Computed values

| Compound | System | Functional | Remark | Result |
|---|---|---|---|---|
| reaction Al(CH3CH(CH2)CH3)3Cl* + ZrCp2Cl* → Zr(CH3CH(CH2)CH3)Cp2Cl* + Al(CH3CH(CH2)CH3)2Cl* on Al-terminated D023-ZrAl3(110) | - | harmonic transition-state theory on optB88-vdW//rev-vdW-DF2 | the same calculation in rev-vdW-DF2 missed its lab check on barriers; a much lower path may exist; only an estimate, as no saddle converged | log10 of the forward rate coefficient in s⁻¹ per surface site at 200 °C, for unit coverages of the reactants -5.8; log10 of the forward rate coefficient in s⁻¹ per surface site at 300 °C, for unit coverages of the reactants -2.6; log10 of the forward rate coefficient in s⁻¹ per surface site at 400 °C, for unit coverages of the reactants -0.3; log10 kb (s⁻¹ per site, unit coverages) at 300 °C 0.7 |
| N2H4* dissociation to 2 NH2* on Rh(211) pre-covered with 5.6 Cl atoms/nm² | supercell area of 1.07 nm² | harmonic transition-state theory on rev-vdW-DF2 | this method missed its lab check on clean surfaces' barriers | lg(k_fwd/s⁻¹) at 200 °C 7.1; lg(k_fwd/s⁻¹) at 300 °C 8.4; lg(k_fwd/s⁻¹) at 400 °C 9.4; log10 kb (s⁻¹ per site, unit coverages) at 300 °C 0.1 |
| H abstraction from (CH3)3CNH2* forming CH3C(CH2)(CH3)NH2* and H* on Ru(0001) functionalized with 2.5 acac per nm² | 1.59 nm² cell, acac: acetylacetonate | harmonic transition-state theory on optB88-vdW//rev-vdW-DF2 | the same calculation in rev-vdW-DF2 missed its lab check on clean surfaces' barriers; may be too fast, as any rise to the separated fragments isn't counted | lg(k_fwd/s⁻¹) at 200 °C 9.8; lg(k_fwd/s⁻¹) at 300 °C 10.2; lg(k_fwd/s⁻¹) at 400 °C 10.5 |
| reaction AlH(Cp)* → Al(Cp)* + H* on Al/Cu-terminated η2-CuAl(001) (axes b < c < a) | - | harmonic transition-state theory on RPBE//rev-vdW-DF2 | - | lg(k_fwd/s⁻¹) at 200 °C 10.6; lg(k_fwd/s⁻¹) at 300 °C 11.1; lg(k_fwd/s⁻¹) at 400 °C 11.3; log10 kb (s⁻¹ per site, unit coverages) at 300 °C 11.2 |
| reaction Ir(hfac)(CO)2* → Ir(CF3C(O)CC(CF3)O)(CO)2* + H* on Ir(111) precovered with 6.2 CH3 per nm² | 1.61 nm² cell, hfac: hexafluoroacetylacetonate | harmonic transition-state theory on RPBE//rev-vdW-DF2 | the barrier may be too high, as the path starts above the reactants' lowest state; may be too fast, as any rise to the separated fragments isn't counted; the reactant is unbound in this method, so this means little | lg(k_fwd/s⁻¹) at 200 °C -27.7; lg(k_fwd/s⁻¹) at 300 °C -20.8; lg(k_fwd/s⁻¹) at 400 °C -15.9 |
| dissociation of adsorbed CH3OH into adsorbed CH3O and H on CO-precovered Mo(321) (9.0 CO per nm²) | supercell area of 1.11 nm² | harmonic transition-state theory on r2SCAN+rVV10//rev-vdW-DF2 | the same calculation in rev-vdW-DF2 missed its lab check on clean surfaces' barriers; the layer has a lower arrangement that the search missed; the layer rearranges into a higher form than its reference, and a lower one may exist; the search may have missed a lower arrangement of the layer | lg(k_fwd/s⁻¹) at 200 °C 6.4; lg(k_fwd/s⁻¹) at 300 °C 7.6; lg(k_fwd/s⁻¹) at 400 °C 8.5 |
| reaction Ru(dmbd)(CO)3* → Ru(CO)3* + dmbd* on Al-terminated RuAl(100) precovered with 6.2 CH3 per nm² | 1.61 nm² cell, dmbd: 2,3-dimethylbutadiene | harmonic transition-state theory on RPBE//rev-vdW-DF2 | a lower path may have been missed; DFT didn't follow the whole path; may be too fast, as any rise to the separated fragments isn't counted; the reactant is unbound in this method, so this means little | lg(k_fwd/s⁻¹) at 200 °C -12.9; lg(k_fwd/s⁻¹) at 300 °C -8.4; lg(k_fwd/s⁻¹) at 400 °C -5.3 |
| W(C2H5)Cl4* + H* → WCl4* + C2H6* step on the (110) surface of W | - | harmonic transition-state theory on optB88-vdW//rev-vdW-DF2 | the same calculation in rev-vdW-DF2 missed its lab check on barriers; only an estimate, as no saddle converged | log10 of the forward rate coefficient in s⁻¹ per surface site at 200 °C, for unit coverages of the reactants -2.1; log10 of the forward rate coefficient in s⁻¹ per surface site at 300 °C, for unit coverages of the reactants 0.7; log10 of the forward rate coefficient in s⁻¹ per surface site at 400 °C, for unit coverages of the reactants 2.6; log10 kb (s⁻¹ per site, unit coverages) at 300 °C -0.2 |
| reaction Ti(N(CH3)2)3(Cp)* → Ti(CH3NCH2)(N(CH3)2)2(Cp)* + H* on Si-terminated C54-TiSi2(111) precovered with 4.4 I per nm² | supercell area of 1.82 nm² | harmonic transition-state theory on RPBE//rev-vdW-DF2 | may be too fast, as any rise to the separated fragments isn't counted; the reactant is unbound in this method, so this means little | lg(k_fwd/s⁻¹) at 200 °C -1.5; lg(k_fwd/s⁻¹) at 300 °C 0.7; lg(k_fwd/s⁻¹) at 400 °C 2.3 |
| the reaction Ni(CH2CHCH2)(Cp)* → Ni(CH2CHCH2)* + (Cp)* on Ni-terminated δ-Ni2Si(100) (axes b < a < c) precovered with 22.9 Ni per nm² | 1.05 nm² cell | harmonic transition-state theory on optB88-vdW//rev-vdW-DF2 | the same calculation in rev-vdW-DF2 missed its lab check on clean surfaces' barriers; an adsorbate's ring lies on the surface, and has nearly left its metal; an adsorbed state may be short-lived; the program warned about an electronic state; may be too fast, as any rise to the separated fragments isn't counted | lg(k_fwd/s⁻¹) at 200 °C 9.6; lg(k_fwd/s⁻¹) at 300 °C 10.1; lg(k_fwd/s⁻¹) at 400 °C 10.4 |
| the reaction Ni(CH3C(O)CHC(CH2)O)* → Ni* + CH3C(O)CHC(CH2)O* on Al-terminated NiAl(100) | - | harmonic transition-state theory on r2SCAN+rVV10//rev-vdW-DF2 | the same calculation in rev-vdW-DF2 missed its lab check on barriers | lg(k_fwd/s⁻¹) at 200 °C 0.5; lg(k_fwd/s⁻¹) at 300 °C 2.6; lg(k_fwd/s⁻¹) at 400 °C 4.1; log10 kb (s⁻¹ per site, unit coverages) at 300 °C 0.5 |
| elementary step CH2C(CH2)N* → CH2CN* + CH2* on HfN(100) with mixed Hf/N termination | - | harmonic transition-state theory on optB88-vdW//rev-vdW-DF2 | the same calculation in rev-vdW-DF2 missed its lab check on barriers | lg(k_fwd/s⁻¹) at 200 °C -0.7; lg(k_fwd/s⁻¹) at 300 °C 1.9; lg(k_fwd/s⁻¹) at 400 °C 3.7; log10 kb (s⁻¹ per site, unit coverages) at 300 °C 5.0 |
| NH_ads + O_ads -> OH_ads + N_ads on Ni2Al3(10-11) (Al-terminated) | - | harmonic transition-state theory on RPBE//rev-vdW-DF2 | a much lower path may exist | log10 of the forward rate coefficient in s⁻¹ per surface site at 200 °C, for unit coverages of the reactants -5.9; log10 of the forward rate coefficient in s⁻¹ per surface site at 300 °C, for unit coverages of the reactants -2.6; log10 of the forward rate coefficient in s⁻¹ per surface site at 400 °C, for unit coverages of the reactants -0.3; log10 kb (s⁻¹ per site, unit coverages) at 300 °C -1.0 |
| Co(CH2CHCH2)(CO)3* → Co(CO)3* + CH2CHCH2* on Co(0001) | - | harmonic transition-state theory on RPBE//rev-vdW-DF2 | a ligand is bound by another atom than usual; it probably has a faster way to split | lg(k_fwd/s⁻¹) at 200 °C 11.7; lg(k_fwd/s⁻¹) at 300 °C 12.0; lg(k_fwd/s⁻¹) at 400 °C 12.2; log10 kb (s⁻¹ per site, unit coverages) at 300 °C 7.5 |
| elementary step SiH4(ads) + Cl(ads) → SiH3(ads) + HCl(ads) on the Si-terminated (110) surface of Mo5Si3 | - | harmonic transition-state theory on optB88-vdW//rev-vdW-DF2 | the same calculation in rev-vdW-DF2 missed its lab check on barriers; only an estimate, as no saddle converged | log10 of the forward rate coefficient in s⁻¹ per surface site at 200 °C, for unit coverages of the reactants -8.7; log10 of the forward rate coefficient in s⁻¹ per surface site at 300 °C, for unit coverages of the reactants -4.9; log10 of the forward rate coefficient in s⁻¹ per surface site at 400 °C, for unit coverages of the reactants -2.2; log10 kb (s⁻¹ per site, unit coverages) at 300 °C 3.4 |
| the reaction Ni(Me-amd)* → Ni* + Me-amd* on Si-terminated NiSi2(111) precovered with 15.6 Ni per nm² | 1.15 nm² cell, Me-amd: N,N'-dimethylacetamidinate | harmonic transition-state theory on RPBE//rev-vdW-DF2 | the saddle has no imaginary mode on a rigid slab | lg(k_fwd/s⁻¹) at 200 °C 5.6; lg(k_fwd/s⁻¹) at 300 °C 6.8; lg(k_fwd/s⁻¹) at 400 °C 7.6; log10 kb (s⁻¹ per site, unit coverages) at 300 °C 8.5 |